When the (11-20) surface of K4ZnP2 [R-3m] (13.9 Å film) is calculated with PBEsol, the computed bandgap is 0.54 eV.